| Compound | Symmetry | Case | Theory | Remark | Result |
|---|---|---|---|---|---|
| Mg₃Pd₄Zr | P4/mmm | neutral Zr-on-Pd antisite defect (8-fold site), cell size N_atoms = 32 | DFT-r2SCAN | - | electronic density of states near the Fermi level (within about 0.4 eV) 0.528 states/eV per atom |
| TiNbWAl5 | P4/mmm | Ta substituting for W, 1 in 4 | OFR2 | - | electronic density of states near the Fermi level (within about 0.4 eV) 0.510 states/eV per atom |
| Au7Al5 | C2/m | Si substituting for Al (12-fold site), 1 in 15 | r2SCAN+D3(BJ)-ATM | - | electronic density of states near the Fermi level (within about 0.4 eV) 0.257 states/eV per atom |
| AlIn₂MgSr | I-4m2 | Cd substitutional on Mg, 1-in-5 replacement | DFT-r2SCAN | - | electronic density of states near the Fermi level (within about 0.4 eV) 0.242 states/eV per atom |
| Ag₁₆Ca₆N | Im-3m | neutral interstitial Ag, cell size N_atoms = 46 | vdW-DF-cx | - | electronic density of states near the Fermi level (within about 0.4 eV) 0.364 states/eV per atom |
| AgCu₄Zn₈ | C2/m | In substitutional on Zn (12-fold site), 1-in-16 replacement | DFT-HSE06 | - | electronic density of states near the Fermi level (within about 0.4 eV) 0.153 states/eV per atom |
| CN₄Ta₅ | P-6m2 | - | DFT-HSE06 | - | electronic density of states near the Fermi level (within about 0.4 eV) 0.214 states/eV per atom; Voigt–Reuss–Hill shear modulus 260.4 GPa; VRH-averaged elastic modulus E 628.5 GPa; stiffness matrix element C11 696.3 GPa; stiffness matrix element C12 197.3 GPa; stiffness matrix element C13 133.3 GPa |
| AlCu₂Hf | P6₃/mmc | - | r2SCAN+D3(BJ)-ATM | - | electronic density of states near the Fermi level (within about 0.4 eV) 0.328 states/eV per atom |
| MgSc2CSb | P4/mmm | neutral Mg-on-Sc antisite, 30-atom cell | DFT-r2SCAN | - | electronic density of states near the Fermi level (within about 0.4 eV) 0.358 states/eV per atom |
| Al₄GaIr | Fddd | - | DFT-r2SCAN | - | electronic density of states near the Fermi level (within about 0.4 eV) 0.300 states/eV per atom |
| ordered Sr₀.₇₅Ca₀.₂₅Rh₂ | Cm | neutral vacancy on the Sr sublattice (next to 12 Rh and 4 Sr), cell size N_atoms = 36 | r2SCAN+D3(BJ) | doubtful: the average over energy may be far from the value at the Fermi level itself, and can even change the other way | electronic density of states near the Fermi level (within about 0.4 eV) 1.079 states/eV per atom |
| Mg3HfCo8 | P3m1 | - | DFT-PBEsol | - | electronic density of states near the Fermi level (within about 0.4 eV) 1.142 states/eV per atom; electron spin polarization in an energy window around E_F -42.95 %; highest spin moment of any atom 1.287 Bohr magnetons |
| ordered Ge₀.₅Si₆.₅C | Cm | neutral C-on-Si antisite defect (site 6 of 10), cell size N_atoms = 32 | HSE12s | - | electronic density of states near the Fermi level (within about 0.4 eV) 0.049 states/eV per atom |
| CaCuY₂ | P4/mmm | neutral vacancy on the Cu sublattice, cell size N_atoms = 32 | HISS | - | electronic density of states near the Fermi level (within about 0.4 eV) 0.729 states/eV per atom |
| C₂Ti₂W | R3m | - | DFT-PBEsol | - | electronic density of states near the Fermi level (within about 0.4 eV) 0.365 states/eV per atom |
| Cu₂Ga₇Y₃ | C2/m | - | vdW-DF3-opt2 | - | electronic density of states near the Fermi level (within about 0.4 eV) 0.333 states/eV per atom |
| CRu₆Ti₂ | Fm-3m | - | MS-B86bl | - | electronic density of states near the Fermi level (within about 0.4 eV) 0.950 states/eV per atom |
| CoFe₂O₉Sr₃ | P-3m1 | - | r2SCAN+rVV10 | - | electronic density of states near the Fermi level (within about 0.4 eV) 0.245 states/eV per atom; electron spin polarization in an energy window around E_F -33.78 %; highest spin moment of any atom 3.039 Bohr magnetons |
| AuCuHfTi | P4mm | Co substitutional on Cu, 12.5% Co doping | r2SCAN+SOC | - | electronic density of states near the Fermi level (within about 0.4 eV) 0.581 states/eV per atom |
| HfZr2Co | Cmc21 | - | r2SCAN+rVV10 | - | electronic density of states near the Fermi level (within about 0.4 eV) 1.131 states/eV per atom; ΔH_mix relative to Zr₃Co (Cmcm) and Hf₃Co (Cmcm) 1.928 meV per atom |
| HfZnAl2 | P4/mmm | Cu substituting for Zn, 1 in 8 | DFT-r2SCAN | - | electronic density of states near the Fermi level (within about 0.4 eV) 0.246 states/eV per atom |
| Pt₂Sb₃Sn | Pm | - | optB88-vdW | - | electronic density of states near the Fermi level (within about 0.4 eV) 0.274 states/eV per atom |
| Ge₂Ru₇Si₅ | P4/mmm | Al substitutional on Si (site 2 of 3), 20% Al doping | DFT-r2SCAN | - | electronic density of states near the Fermi level (within about 0.4 eV) 0.189 states/eV per atom |
| BaLaSi₂Zn₂ | P-3m1 | Rb substitutional on Ba, 11.1% Rb doping | HISS | - | electronic density of states near the Fermi level (within about 0.4 eV) 0.359 states/eV per atom |
| CrB-type titanium monoboride | - | - | DFT-r2SCAN | - | electronic density of states near the Fermi level (within about 0.4 eV) 0.518 states/eV per atom |
| CaAu7 | Fm-3m | neutral Au vacancy (next to 10 Au and 2 Ca), 32-atom cell | DFT-r2SCAN | - | electronic density of states near the Fermi level (within about 0.4 eV) 0.326 states/eV per atom |
| In₃Pd₄ | R-3 | Zn substitutional on In, 1-in-12 replacement | DFT-PBEsol | - | electronic density of states near the Fermi level (within about 0.4 eV) 0.389 states/eV per atom |
| Al₂Mg₆Sr | P4/mmm | neutral Sr-on-Mg antisite defect (site 1 of 3), cell size N_atoms = 72 | MS-B86bl | - | electronic density of states near the Fermi level (within about 0.4 eV) 0.432 states/eV per atom |
| AlB2-type VB2 | P6/mmm | Ru substituting for V, 1 in 8 | DFT-r2SCAN | - | electronic density of states near the Fermi level (within about 0.4 eV) 0.426 states/eV per atom |
| GaGe₇Zr₄ | C2 | Pb substitutional on Ga, 1-in-4 replacement | DFT (LDA) | - | electronic density of states near the Fermi level (within about 0.4 eV) 0.244 states/eV per atom |
| CN₅Zr₆ | C2/m | As substitutional on N (site 2 of 3), 6.67% As doping | DFT-r2SCAN | - | electronic density of states near the Fermi level (within about 0.4 eV) 0.294 states/eV per atom |
| NiV₅ | C2/m | Ta substitutional on vanadium (site 1 of 3), 1-in-20 replacement | DFT-PBEsol | - | electronic density of states near the Fermi level (within about 0.4 eV) 1.194 states/eV per atom |